compound	system	theory	remark	initial-state Zn 1s binding-energy shift (relative to its element's mean in the defect-free film) [eV]	initial-state Zn 1s binding-energy shift (relative to the same atom without the defect) [eV]
amorphous InGaZnO4 quenched at 3 K/ps	Zn atom (bonded to 4 O; 3.66 Å from the defect) at interstitial H (charge -1; as a hydroxyl; nearest metals Ga at 2.6 Å, Ga at 2.6 Å, Zn at 3.1 Å, Zn at 3.1 Å and Zn at 3.2 Å)	r²SCAN	not checked against measurements; a learned potential made the glass; metals trap two of the electrons, and in HSE06 such forms are almost never as stable as charge +1; includes a lasting rearrangement of the glass; without the cell's charged background, about 0.2 eV higher per unit of positive charge; with the core hole its sign may differ	0.80	0.07